Formula & Symmetry & System & Method & Remark & Result \\
\hline
MnFe8Pt2Pd & #38 & +4.5% shear strain between [001] and [010] & DFT-HSE06 & not the ground state & spin polarization around the Fermi energy -48.55 %; max. atomic spin moment m_s 4.091 μB \\
AcFeO6Cl & #149 & - & MGGAC & - & spin polarization around the Fermi energy -100 %; max. atomic spin moment m_s 1.702 μB \\
NaMoF6 & Fm-3m & - & r2SCAN+rVV10 & - & spin polarization around the Fermi energy 100 %; max. atomic spin moment m_s 0.887 μB \\
ordered Ba0.5Sr0.5FeO3 & #123 & +2.25% shear strain between [001] and [100] & DFT-PBEsol & doubtful & spin polarization around the Fermi energy -26.09 % \\
Mn3Cr5Fe3Si5 & #160 & +3% biaxial strain in the (0001) plane & r2SCAN+rVV10 & doubtful & spin polarization around the Fermi energy 28.11 %; max. atomic spin moment m_s 3.149 μB \\
CaNiO2 & #123 & at 12 GPa & SCAN & doubtful & spin polarization around the Fermi energy -25.38 % \\
AgTlRuF6 & #216 & - & DFT-PBEsol & - & spin polarization around the Fermi energy -100 %; max. atomic spin moment m_s 1.487 μB \\
Ni2Cu3 & Immm & -1% biaxial strain in the (100) plane & DFT-PBEsol & doubtful & spin polarization around the Fermi energy -20.86 % \\